Calculations on BaPbCa2Te4 (space group P4/mmm) with HSE yield a formation energy referenced to the P4/mmm phases of BaCaTe₂ and PbCaTe₂ of 16.32 meV/atom.